Relaxed structures from a DFT study of the reaction MeOH → OMe* + H* (dissociative adsorption) on bare RuO2(110)

They can include metastable forms and reference structures, such as a clean host or a free molecule. Learned potentials proposed many of the starting structures, and made any amorphous part.

A slab (CH4O73Ru36, net moment 10 μB), relaxed in r2SCAN+rVV10 with the first 36 atoms held:
114
Lattice="11.253 0 0 -4.1649 10.4539 0 0 0 25" pbc="T T F"
O 0 0 6
O 8.683 1.742 6
O 6.114 3.484 6
O 3.544 5.227 6
O 0.975 6.969 6
O -1.594 8.711 6
O 2.367 0.725 7.229
Ru 4.341 0.871 7.229
Ru 9.967 0.871 7.229
O 6.316 1.017 7.229
O -0.202 2.467 7.229
Ru 1.772 2.613 7.229
Ru 7.398 2.613 7.229
O 3.746 2.759 7.229
O 8.481 4.21 7.229
Ru -0.797 4.356 7.229
Ru 4.829 4.356 7.229
O 1.177 4.501 7.229
O 5.911 5.952 7.229
Ru 2.26 6.098 7.229
Ru 7.886 6.098 7.229
O -1.392 6.244 7.229
O 3.342 7.694 7.229
Ru -0.31 7.84 7.229
Ru 5.316 7.84 7.229
O 7.29 7.986 7.229
O 0.773 9.436 7.229
Ru -2.879 9.582 7.229
Ru 2.747 9.582 7.229
O 4.721 9.728 7.229
O 0 0 8.457
O 8.683 1.742 8.457
O 6.114 3.484 8.457
O 3.544 5.227 8.457
O 0.975 6.969 8.457
O -1.594 8.711 8.457
O 4.335 0.867 9.1
O 1.769 2.609 9.102
O -0.799 4.349 9.101
O 7.882 6.092 9.104
O 5.313 7.834 9.102
O 2.742 9.575 9.103
Ru 3.053 1.738 10.328
Ru 0.484 3.479 10.328
Ru 9.17 5.222 10.323
Ru 6.59 6.97 10.332
Ru 4.038 8.702 10.331
Ru 1.457 10.451 10.32
O 1.971 0.141 10.385
O 6.706 1.592 10.37
Ru 8.68 1.736 10.416
O -0.599 1.883 10.386
O 4.137 3.333 10.376
Ru 6.111 3.479 10.415
O 8.085 3.625 10.385
O 1.566 5.076 10.376
Ru 3.54 5.22 10.418
O 5.514 5.369 10.388
O -1.002 6.819 10.372
Ru 0.972 6.964 10.415
O 2.949 7.109 10.388
O 7.68 8.562 10.372
Ru -1.599 8.706 10.417
O 0.376 8.852 10.385
O 5.112 10.304 10.371
Ru 7.085 10.449 10.418
O 2.747 9.587 11.548
O 4.339 0.87 11.569
O 1.769 2.61 11.569
O -0.797 4.353 11.57
O 7.889 6.099 11.554
O 5.33 7.861 11.585
O 8.672 1.722 12.343
O 6.101 3.454 12.344
O 3.527 5.199 12.346
O 0.952 6.944 12.344
O -1.611 8.693 12.344
O 7.076 10.435 12.345
Ru 4.327 0.861 13.422
Ru 1.761 2.597 13.421
Ru -0.801 4.34 13.423
Ru 7.882 6.079 13.404
Ru 2.731 9.574 13.396
O 5.929 5.934 13.532
O 3.32 7.704 13.524
Ru 5.3 7.812 13.475
O 2.363 0.728 13.614
O 6.292 0.984 13.625
O -0.199 2.467 13.612
O 3.719 2.733 13.64
O 8.49 4.211 13.601
Ru 4.833 4.339 13.645
O 1.164 4.467 13.642
Ru 2.247 6.095 13.644
O -1.413 6.21 13.627
O 7.27 7.939 13.618
O 0.77 9.446 13.595
O 4.686 9.693 13.614
Ru 9.953 0.848 13.661
Ru 7.396 2.595 13.665
Ru -0.325 7.831 13.664
Ru -2.897 9.557 13.665
O 8.678 1.724 14.787
O 6.119 3.481 14.772
O 3.595 5.297 14.796
O 0.979 6.979 14.773
O -1.603 8.705 14.784
O 7.063 10.422 14.783
H 4.554 6.607 15.522
O 5.092 7.443 15.571
H 3.383 8.555 16.045
H 4.974 9.328 16.349
C 4.409 8.4 16.398
H 4.382 8.023 17.42

A slab (CH4O73Ru36, net moment 10 μB), relaxed in r2SCAN+rVV10 with the first 36 atoms held:
114
Lattice="11.253 0 0 -4.1649 10.4539 0 0 0 25" pbc="T T F"
O 0 0 6
O 8.683 1.742 6
O 6.114 3.484 6
O 3.544 5.227 6
O 0.975 6.969 6
O -1.594 8.711 6
O 2.367 0.725 7.229
Ru 4.341 0.871 7.229
Ru 9.968 0.871 7.229
O 6.316 1.017 7.229
O -0.202 2.468 7.229
Ru 1.772 2.613 7.229
Ru 7.398 2.613 7.229
O 3.746 2.759 7.229
O 8.481 4.21 7.229
Ru -0.797 4.356 7.229
Ru 4.829 4.356 7.229
O 1.177 4.501 7.229
O 5.911 5.952 7.229
Ru 2.26 6.098 7.229
Ru 7.886 6.098 7.229
O -1.392 6.244 7.229
O 3.342 7.694 7.229
Ru -0.31 7.84 7.229
Ru 5.316 7.84 7.229
O 7.29 7.986 7.229
O 0.773 9.436 7.229
Ru -2.879 9.582 7.229
Ru 2.747 9.582 7.229
O 4.721 9.728 7.229
O 0 0 8.457
O 8.683 1.742 8.457
O 6.114 3.484 8.457
O 3.544 5.227 8.457
O 0.975 6.969 8.457
O -1.594 8.711 8.457
O 4.348 0.874 9.101
O 1.776 2.62 9.103
O -0.794 4.362 9.102
O 7.889 6.103 9.104
O 5.318 7.846 9.101
O 2.75 9.587 9.102
Ru 5.63 0.004 10.328
Ru 3.062 1.744 10.321
Ru 0.481 3.493 10.331
Ru -2.071 5.225 10.332
Ru 6.602 6.973 10.323
Ru 4.034 8.716 10.328
Ru 0.003 0.005 10.416
O 1.977 0.149 10.371
O 6.712 1.601 10.385
Ru 8.686 1.747 10.418
O -0.594 1.891 10.371
O 4.143 3.343 10.385
Ru 6.118 3.49 10.417
O 8.091 3.634 10.372
O 1.57 5.086 10.388
Ru 3.547 5.231 10.415
O 5.521 5.376 10.372
O -0.995 6.826 10.389
Ru 0.979 6.976 10.418
O 2.953 7.119 10.376
O 7.686 8.57 10.385
Ru -1.592 8.716 10.415
O 0.382 8.863 10.376
O 5.117 10.312 10.386
O 1.771 2.609 11.548
O 4.345 0.872 11.569
O -0.811 4.335 11.585
O 7.883 6.096 11.554
O 5.316 7.843 11.57
O 2.749 9.586 11.57
O 0.011 0.019 12.343
O 8.695 1.76 12.345
O 6.129 3.502 12.345
O 3.566 5.251 12.344
O 0.992 6.996 12.346
O -1.583 8.742 12.343
Ru 4.357 0.88 13.422
Ru 1.787 2.621 13.396
Ru 7.89 6.116 13.404
Ru 5.32 7.855 13.423
Ru 2.758 9.598 13.421
Ru -0.781 4.384 13.475
O 1.198 4.491 13.526
O -1.411 6.261 13.533
O 2.392 0.757 13.625
O 6.32 1.013 13.614
O -0.168 2.502 13.614
O 3.748 2.749 13.596
O 8.501 4.256 13.617
O 5.931 5.985 13.628
Ru 2.272 6.1 13.645
O 3.355 7.728 13.642
Ru -0.314 7.856 13.645
O 7.281 7.984 13.601
O 0.799 9.462 13.64
O 4.717 9.729 13.613
Ru 9.983 0.893 13.661
Ru 7.416 2.638 13.665
Ru 4.843 4.364 13.664
Ru -2.877 9.6 13.665
O 0.005 0.018 14.785
O 8.708 1.773 14.784
O 6.122 3.491 14.784
O 3.54 5.216 14.774
O 0.924 6.898 14.796
O -1.6 8.714 14.772
H -0.04 5.585 15.527
O -0.579 4.751 15.572
H 1.13 3.649 16.068
H -0.459 2.859 16.332
C 0.096 3.791 16.402
H 0.098 4.157 17.428

A slab (CH4O73Ru36, net moment 9.3 μB), relaxed in r2SCAN+rVV10 with the first 36 atoms held:
114
Lattice="11.253 0 0 -4.1649 10.4539 0 0 0 25" pbc="T T F"
O 0 0 6
O 8.683 1.742 6
O 6.114 3.484 6
O 3.544 5.227 6
O 0.975 6.969 6
O -1.594 8.711 6
O 2.367 0.725 7.229
Ru 4.341 0.871 7.229
Ru 9.967 0.871 7.229
O 6.316 1.017 7.229
O -0.202 2.467 7.229
Ru 1.772 2.613 7.229
Ru 7.398 2.613 7.229
O 3.746 2.759 7.229
O 8.481 4.21 7.229
Ru -0.797 4.356 7.229
Ru 4.829 4.356 7.229
O 1.177 4.501 7.229
O 5.911 5.952 7.229
Ru 2.26 6.098 7.229
Ru 7.886 6.098 7.229
O -1.392 6.244 7.229
O 3.342 7.694 7.229
Ru -0.31 7.84 7.229
Ru 5.316 7.84 7.229
O 7.29 7.986 7.229
O 0.773 9.436 7.229
Ru -2.879 9.582 7.229
Ru 2.747 9.582 7.229
O 4.721 9.728 7.229
O 0 0 8.457
O 8.683 1.742 8.457
O 6.114 3.484 8.457
O 3.544 5.227 8.457
O 0.975 6.969 8.457
O -1.594 8.711 8.457
O 4.343 0.877 9.103
O 1.777 2.62 9.104
O -0.79 4.359 9.104
O 7.884 6.1 9.101
O 5.315 7.84 9.102
O 2.749 9.583 9.101
Ru 5.628 0.002 10.323
Ru 3.045 1.756 10.337
Ru 0.505 3.478 10.34
Ru -2.082 5.229 10.321
Ru 6.601 6.969 10.328
Ru 4.031 8.712 10.329
Ru 0.002 0.001 10.412
O 1.974 0.152 10.369
O 6.715 1.596 10.382
Ru 8.69 1.742 10.411
O -0.589 1.889 10.37
O 4.141 3.342 10.391
Ru 6.119 3.485 10.414
O 8.093 3.63 10.372
O 1.573 5.083 10.392
Ru 3.547 5.23 10.427
O 5.523 5.373 10.382
O -1.002 6.828 10.382
Ru 0.974 6.974 10.413
O 2.948 7.119 10.382
O 7.682 8.567 10.376
Ru -1.597 8.718 10.412
O 0.377 8.862 10.374
O 5.116 10.307 10.378
O 4.343 0.873 11.556
O 1.767 2.602 11.605
O -0.803 4.355 11.551
O 7.885 6.097 11.569
O 5.316 7.841 11.571
O 2.746 9.582 11.571
O 0.009 0.007 12.338
O 8.708 1.74 12.336
O 6.149 3.48 12.348
O 3.565 5.252 12.345
O 0.961 7.005 12.345
O -1.605 8.737 12.337
Ru 4.351 0.887 13.402
Ru -0.786 4.37 13.4
Ru 7.888 6.107 13.425
Ru 5.322 7.849 13.422
Ru 2.752 9.588 13.426
O 1.168 4.533 13.506
O 2.402 0.754 13.62
O 6.316 1.002 13.609
O -0.184 2.504 13.598
Ru 1.787 2.641 13.56
O 3.772 2.763 13.556
O 8.514 4.235 13.626
Ru 4.869 4.341 13.596
O 5.918 5.971 13.621
Ru 2.234 6.127 13.591
O -1.409 6.239 13.595
O 3.356 7.708 13.628
O 7.277 7.976 13.626
O 0.783 9.474 13.623
O 4.716 9.713 13.623
Ru 9.987 0.882 13.661
Ru 7.436 2.605 13.676
Ru -0.333 7.868 13.674
Ru -2.872 9.605 13.669
O 6.164 3.462 14.749
O 0.93 6.993 14.747
O 0.012 0.021 14.793
O 8.715 1.732 14.803
O -1.616 8.723 14.803
O 3.513 5.176 14.894
H 3.064 4.484 15.416
O 1.866 2.855 15.482
H 0.228 4.1 15.812
H -0.001 2.377 16.236
C 0.727 3.194 16.221
H 1.029 3.437 17.243

A slab (CH4O73Ru36, net moment 9.3 μB), relaxed in r2SCAN+rVV10 with the first 36 atoms held:
114
Lattice="11.253 0 0 -4.1649 10.4539 0 0 0 25" pbc="T T F"
O 0 0 6
O 8.683 1.742 6
O 6.114 3.484 6
O 3.544 5.227 6
O 0.975 6.969 6
O -1.594 8.711 6
O 2.367 0.725 7.229
Ru 4.341 0.871 7.229
Ru 9.967 0.871 7.229
O 6.316 1.017 7.229
O -0.202 2.467 7.229
Ru 1.772 2.613 7.229
Ru 7.398 2.613 7.229
O 3.746 2.759 7.229
O 8.481 4.21 7.229
Ru -0.797 4.356 7.229
Ru 4.829 4.356 7.229
O 1.177 4.501 7.229
O 5.911 5.952 7.229
Ru 2.26 6.098 7.229
Ru 7.886 6.098 7.229
O -1.392 6.244 7.229
O 3.342 7.694 7.229
Ru -0.31 7.84 7.229
Ru 5.316 7.84 7.229
O 7.29 7.986 7.229
O 0.773 9.436 7.229
Ru -2.879 9.582 7.229
Ru 2.747 9.582 7.229
O 4.721 9.728 7.229
O 0 0 8.457
O 8.683 1.742 8.457
O 6.114 3.484 8.457
O 3.544 5.227 8.457
O 0.975 6.969 8.457
O -1.594 8.711 8.457
O 4.342 0.879 9.104
O 1.777 2.62 9.104
O -0.792 4.359 9.103
O 7.885 6.1 9.101
O 5.316 7.839 9.102
O 2.75 9.581 9.101
Ru 5.629 0.001 10.321
Ru 3.044 1.756 10.34
Ru 0.505 3.479 10.337
Ru -2.081 5.229 10.323
Ru 6.602 6.969 10.329
Ru 4.032 8.711 10.328
Ru 0.001 0.002 10.412
O 1.973 0.152 10.37
O 6.715 1.596 10.382
Ru 8.69 1.742 10.412
O -0.589 1.89 10.368
O 4.141 3.342 10.392
Ru 6.119 3.485 10.413
O 8.094 3.63 10.373
O 1.573 5.084 10.391
Ru 3.547 5.231 10.427
O 5.523 5.373 10.382
O -1.002 6.828 10.382
Ru 0.973 6.974 10.414
O 2.947 7.119 10.382
O 7.682 8.567 10.377
Ru -1.597 8.717 10.412
O 0.378 8.861 10.372
O 5.115 10.307 10.376
O 4.344 0.865 11.551
O 1.763 2.605 11.605
O -0.795 4.357 11.556
O 7.885 6.098 11.571
O 5.317 7.841 11.571
O 2.746 9.581 11.569
O 0.003 0.01 12.338
O 8.712 1.742 12.337
O 6.153 3.486 12.345
O 3.559 5.256 12.345
O 0.957 7 12.348
O -1.606 8.733 12.336
Ru 4.351 0.888 13.4
Ru -0.786 4.369 13.402
Ru 7.889 6.105 13.426
Ru 5.322 7.848 13.422
Ru 2.754 9.588 13.425
O 3.779 2.764 13.503
O 2.394 0.756 13.595
O 6.318 1 13.595
O -0.187 2.509 13.621
Ru 1.793 2.636 13.559
O 8.512 4.234 13.623
Ru 4.866 4.342 13.589
O 1.172 4.526 13.557
O 5.919 5.97 13.627
Ru 2.231 6.13 13.596
O -1.406 6.238 13.61
O 3.357 7.708 13.62
O 7.278 7.976 13.623
O 0.783 9.477 13.626
O 4.717 9.712 13.626
Ru 9.986 0.886 13.669
Ru 7.433 2.603 13.674
Ru -0.331 7.872 13.675
Ru -2.877 9.604 13.661
O 6.153 3.451 14.748
O 0.936 7.008 14.75
O 0.016 0.018 14.794
O 8.702 1.728 14.803
O -1.617 8.737 14.802
O 3.51 5.18 14.893
H 3.035 4.508 15.418
O 1.971 2.784 15.482
H 3.729 1.703 15.778
C 2.714 1.851 16.212
H 2.213 0.878 16.25
H 2.861 2.231 17.226

A slab (CH4O73Ru36, net moment 9.3 μB), relaxed in r2SCAN+rVV10 with the first 36 atoms held:
114
Lattice="11.253 0 0 -4.1649 10.4539 0 0 0 25" pbc="T T F"
O 0 0 6
O 8.683 1.742 6
O 6.114 3.484 6
O 3.544 5.227 6
O 0.975 6.969 6
O -1.594 8.711 6
O 2.367 0.725 7.229
Ru 4.341 0.871 7.229
Ru 9.968 0.871 7.229
O 6.316 1.017 7.229
O -0.202 2.468 7.229
Ru 1.772 2.613 7.229
Ru 7.398 2.613 7.229
O 3.746 2.759 7.229
O 8.481 4.21 7.229
Ru -0.797 4.356 7.229
Ru 4.829 4.356 7.229
O 1.177 4.501 7.229
O 5.911 5.952 7.229
Ru 2.26 6.098 7.229
Ru 7.886 6.098 7.229
O -1.392 6.244 7.229
O 3.342 7.694 7.229
Ru -0.31 7.84 7.229
Ru 5.316 7.84 7.229
O 7.29 7.986 7.229
O 0.773 9.436 7.229
Ru -2.879 9.582 7.229
Ru 2.747 9.582 7.229
O 4.721 9.728 7.229
O 0 0 8.457
O 8.683 1.742 8.457
O 6.114 3.484 8.457
O 3.544 5.227 8.457
O 0.975 6.969 8.457
O -1.594 8.711 8.457
O 4.342 0.879 9.104
O 1.776 2.62 9.104
O -0.792 4.359 9.104
O 7.885 6.1 9.101
O 5.316 7.839 9.103
O 2.75 9.581 9.101
Ru 5.629 0.001 10.321
Ru 3.044 1.756 10.34
Ru 0.505 3.479 10.338
Ru -2.081 5.229 10.323
Ru 6.602 6.969 10.329
Ru 4.032 8.711 10.329
Ru 0.001 0.002 10.412
O 1.973 0.152 10.37
O 6.715 1.597 10.382
Ru 8.69 1.742 10.412
O -0.589 1.89 10.369
O 4.141 3.342 10.392
Ru 6.119 3.485 10.413
O 8.094 3.63 10.374
O 1.573 5.084 10.391
Ru 3.547 5.231 10.427
O 5.523 5.373 10.382
O -1.002 6.828 10.382
Ru 0.973 6.974 10.413
O 2.947 7.119 10.382
O 7.682 8.567 10.377
Ru -1.597 8.718 10.412
O 0.378 8.861 10.372
O 5.115 10.307 10.377
O 4.343 0.865 11.551
O 1.764 2.605 11.605
O -0.796 4.357 11.556
O 7.885 6.098 11.572
O 5.317 7.84 11.571
O 2.747 9.581 11.57
O 0.004 0.009 12.337
O 8.712 1.742 12.338
O 6.151 3.486 12.344
O 3.559 5.255 12.346
O 0.957 7 12.347
O -1.606 8.734 12.336
Ru 4.351 0.887 13.399
Ru -0.787 4.369 13.402
Ru 7.889 6.105 13.426
Ru 5.322 7.848 13.423
Ru 2.754 9.588 13.425
O 3.78 2.762 13.508
O 2.394 0.756 13.599
O 6.318 1 13.595
O -0.188 2.509 13.62
Ru 1.793 2.637 13.561
O 8.511 4.234 13.623
Ru 4.866 4.342 13.591
O 1.171 4.527 13.556
O 5.919 5.97 13.628
Ru 2.231 6.13 13.597
O -1.406 6.238 13.609
O 3.357 7.708 13.621
O 7.278 7.976 13.623
O 0.783 9.476 13.626
O 4.717 9.712 13.626
Ru 9.987 0.886 13.669
Ru 7.432 2.603 13.673
Ru -0.331 7.872 13.675
Ru -2.877 9.604 13.662
O 6.154 3.452 14.749
O 0.016 0.019 14.796
O 8.701 1.727 14.801
O 0.936 7.008 14.751
O -1.616 8.735 14.8
O 3.509 5.18 14.893
H 3.032 4.507 15.416
O 1.961 2.791 15.482
H 3.731 1.746 15.821
H 2.22 0.877 16.227
C 2.7 1.86 16.222
H 2.799 2.226 17.248
